First-principles data

Formula; Symmetry; System; Functional; Remark; Result
Hf4ZnInN2; P-6m2; Ni substituting for Zn, 1 in 4; N12; doubtful: it includes the strain energy of another functional's geometry; substitution energy E_sub 0.40 eV
Na2LiRhH6; P-3m1; -; GW (G₀W₀@PBEsol); -; "computed largest energy gap near the Fermi level 4.644 eV; computed ε(lowest unoccupied) − ε(highest occupied) 4.644 eV"
Ba2MnO3; C2/c; La substituting for Ba (site 2 of 2), 1 in 8; DFT (r2SCAN); not the ground state; "net μ_spin per cell 19 Bohr magnetons; max. atomic spin moment m_s 3.993 Bohr magnetons"
Co4PtAl5 (110); #123; film thickness 4.0 Å; DFT (PBEsol); doubtful; magnetic moment per atom 0.29 Bohr magnetons per atom
CoFe; #99; neutral boron in an interstitial position (B_i), 32 atoms/cell; DFT (PBEsol); -; "density of states N(E) averaged over approximately E_F ± 0.4 eV 0.848 states/eV per atom; spin polarization near the Fermi level -51.10 %; net μ_spin per cell 67.38 Bohr magnetons; max. atomic spin moment m_s 2.705 Bohr magnetons"
In2Ga2AlAs5 (100); #119; film thickness 8.2 Å; HSE12s+SOC; -; ionization energy 5.38 eV
ferrous dititanate (001); #63; film thickness 15.0 Å; DFT (r2SCAN); -; computed band gap 0.44 eV
BaTeI (010); #71; film thickness 13.0 Å; hybrid DFT (HSE06); -; specific surface energy 0.09 J/m²
HfTiMnRh; P4mm; (110) surface, 8.7 Å film; DFT (r2SCAN); doubtful; specific surface energy 2.05 J/m²
Rb3LaCl6 (010); #12; film thickness 8.0 Å; hybrid DFT (HSE06); -; specific surface energy 0.12 J/m²
HfMoSb4 (010); #8; film thickness 3.6 Å; DFT-LDA; doubtful: it includes the strain energy of another functional's geometry; specific surface energy 1.23 J/m²
Sr3As2; Immm; (010) surface, 6.0 Å film; DFT-LDA; -; electron affinity 1.53 eV